When SnGe2SiO8 (space group Cmm2) is calculated with GGA-PBEsol, the formation energy is -1.98 eV/atom. When Ge2Si5C5 (space group P3m1) is calculated with rev-vdW-DF2, the formation energy is 0.82 eV/atom. We ran LDA on Si3C2Ge (space group P3m1) (remark: doubtful: it includes the strain energy of another functional's geometry) and found that its formation energy is 0.18 eV/atom. We ran GGA-PBEsol on HfV3O8 (space group Cmmm) (remark: doubtful: it includes the strain energy of another functional's geometry) and found that its formation energy is -2.78 eV/atom. We ran AM05 on Mg2Mn2N (space group P4/mmm) (remark: doubtful: it includes the strain energy of another functional's geometry) and found that its formation energy is 0.02 eV/atom. We ran PET-OMat-S (machine-learned potential) on Be2Ir4GaAl (space group R-3m) and found that its formation energy is -0.63 eV/atom. When Cs2Ca2Cl5Br (space group Cmmm) is calculated with RPBE (remark: doubtful: it includes the strain energy of another functional's geometry), the formation energy is -2.18 eV/atom. We ran r²SCAN on LiTa2O5 (space group Cmcm) (remark: doubtful: it includes the strain energy of another functional's geometry) and found that its formation energy is -2.66 eV/atom. When MgFe3C2 (space group P6/mmm) is calculated with GGA-PBE, the formation energy is 0.08 eV/atom. When InNbC2 (space group P3m1) (P3m1 order with 25% unlike pairs) is calculated with GGA-PBE (remark: doubtful: it includes the strain energy of another functional's geometry), the formation energy is 0.57 eV/atom. When an atomically thin sheet of SrBiO2F is calculated with GGA-PBEsol, the formation energy is -2.32 eV/atom. We ran PBE+U on Gd2Zn6Si3 (space group P-62m) and found that its formation energy is -0.37 eV/atom.